Calculated properties

With Boltzmann equation in r2SCAN, we obtain for Sc3GeN2 [P63/mmc] (remark: without scattering by electrons; metallic, and in good metals electrons carry most of the heat; the lattice part leaves out scattering by electrons, so may be too high) an electronic thermal conductivity by Wiedemann Franz at 300 K (r2SCAN) of 22.00 W/(m K), a ratio of the best direction's lattice thermal conductivity to the worst's at 300 K by the Boltzmann equation in r2SCAN of 1.48, a lattice thermal conductivity in r2SCAN at 300 K in the worst direction of 5.98 W/(m K) and a mean lattice thermal conductivity at 300 K by the Boltzmann equation in r2SCAN of 7.90 W/(m K).
Calculations on Sc2SiS [Cmcm] with Boltzmann equation in r2SCAN+rVV10 (remark: without scattering by electrons; metallic, and in good metals electrons carry most of the heat; the lattice part leaves out scattering by electrons, so may be too high) yield an electronic thermal conductivity by Wiedemann Franz at 300 K (r2SCAN) of 19.00 W/(m K), a ratio of the best direction's lattice thermal conductivity to the worst's at 300 K by the Boltzmann equation in r2SCAN of 2.03, a lattice thermal conductivity in its worst direction at 300 K by the Boltzmann equation in r2SCAN of 11.06 W/(m K), a mean lattice thermal conductivity at 300 K by the Boltzmann equation in r2SCAN of 18.19 W/(m K) and a mean lattice thermal conductivity in r2SCAN with dispersion forces at 300 K in grains of 20 nm of 6.53 W/(m K).
Calculations on CuGeAsTe [R3m] with r2SCAN+rVV10 (remark: without scattering by electrons; metallic, and in good metals electrons carry most of the heat; the lattice part leaves out scattering by electrons, so may be too high) yield an electronic thermal conductivity by Wiedemann Franz at 300 K (r2SCAN) of 15.00 W/(m K), a lattice thermal conductivity along a at 300 K by the Boltzmann equation in r2SCAN of 13.30 W/(m K), a lattice thermal conductivity along b at 300 K by the Boltzmann equation in r2SCAN of 13.30 W/(m K), a lattice thermal conductivity along c at 300 K by the Boltzmann equation in r2SCAN of 12.68 W/(m K), a mean lattice thermal conductivity with one isotope of each element at 300 K by the Boltzmann equation in r2SCAN of 13.46 W/(m K) and a lattice thermal conductivity in its best direction at 300 K by the Boltzmann equation in r2SCAN of 13.30 W/(m K).
With DFT-HSE06, we obtain for Hf2AlN MAX phase [P63/mmc] (remark: without scattering by electrons; metallic, and in good metals electrons carry most of the heat; the lattice part leaves out scattering by electrons, so may be too high) an electronic thermal conductivity by Wiedemann Franz at 300 K (r2SCAN) of 40.00 W/(m K), a lattice thermal conductivity along a at 300 K by the Boltzmann equation in HSE06 of 32.91 W/(m K), a lattice thermal conductivity along b at 300 K by the Boltzmann equation in HSE06 of 32.91 W/(m K), a lattice thermal conductivity along c at 300 K by the Boltzmann equation in HSE06 of 16.64 W/(m K), a mean lattice thermal conductivity with one isotope of each element at 300 K by the Boltzmann equation in HSE06 of 28.84 W/(m K) and a lattice thermal conductivity in its best direction at 300 K by the Boltzmann equation in HSE06 of 32.91 W/(m K).
Calculations on Sc2GeSe [R-3m] with r2SCAN+rVV10 (remark: without scattering by electrons; metallic, and in good metals electrons carry most of the heat; the lattice part leaves out scattering by electrons, so may be too high) yield an electronic thermal conductivity by Wiedemann Franz at 300 K (r2SCAN) of 29.00 W/(m K), a lattice thermal conductivity along a at 300 K by the Boltzmann equation in r2SCAN of 16.98 W/(m K), a lattice thermal conductivity along b at 300 K by the Boltzmann equation in r2SCAN of 16.98 W/(m K), a lattice thermal conductivity along c at 300 K by the Boltzmann equation in r2SCAN of 16.13 W/(m K), a mean lattice thermal conductivity with one isotope of each element at 300 K by the Boltzmann equation in r2SCAN of 18.46 W/(m K) and a lattice thermal conductivity in its best direction at 300 K by the Boltzmann equation in r2SCAN of 16.98 W/(m K).
With Boltzmann equation in r2SCAN, we obtain for PdIn2 [Fm-3m] (remark: without scattering by electrons; metallic, and in good metals electrons carry most of the heat; the lattice part leaves out scattering by electrons, so may be too high) an electronic thermal conductivity by Wiedemann Franz at 300 K (r2SCAN) of 120.00 W/(m K), a ratio of the best direction's lattice thermal conductivity to the worst's at 300 K by the Boltzmann equation in r2SCAN of 1.00, a lattice thermal conductivity in its worst direction at 300 K by the Boltzmann equation in r2SCAN of 3.97 W/(m K) and a mean lattice thermal conductivity in r2SCAN at 300 K of 3.97 W/(m K).
Calculations on Nb3N2 [R-3c] with DFT-r2SCAN (remark: without scattering by electrons; metallic, and in good metals electrons carry most of the heat; the lattice part leaves out scattering by electrons, so may be too high) yield an electronic thermal conductivity by Wiedemann Franz at 300 K of 16.00 W/(m K), a lattice thermal conductivity along a at 300 K by the Boltzmann equation in r2SCAN of 57.88 W/(m K), a lattice thermal conductivity along b at 300 K by the Boltzmann equation in r2SCAN of 57.88 W/(m K), a lattice thermal conductivity along c at 300 K by the Boltzmann equation in r2SCAN of 57.20 W/(m K), a mean lattice thermal conductivity with one isotope of each element at 300 K by the Boltzmann equation in r2SCAN of 57.70 W/(m K) and a lattice thermal conductivity in its best direction at 300 K by the Boltzmann equation in r2SCAN of 57.88 W/(m K).
With r2SCAN+rVV10, we obtain for Ag3SnTe4 [I-42m] (remark: without scattering by electrons; metallic, and in good metals electrons carry most of the heat; the lattice part leaves out scattering by electrons, so may be too high) an electronic thermal conductivity by Wiedemann Franz at 300 K (PBEsol + spin-orbit coupling) of 12.00 W/(m K), a lattice thermal conductivity along a at 300 K by the Boltzmann equation in r2SCAN of 1.33 W/(m K), a lattice thermal conductivity along b at 300 K by the Boltzmann equation in r2SCAN of 1.33 W/(m K), a lattice thermal conductivity along c at 300 K by the Boltzmann equation in r2SCAN of 1.62 W/(m K), a mean lattice thermal conductivity with one isotope of each element at 300 K by the Boltzmann equation in r2SCAN of 1.43 W/(m K) and a lattice thermal conductivity in its best direction at 300 K by the Boltzmann equation in r2SCAN of 1.62 W/(m K).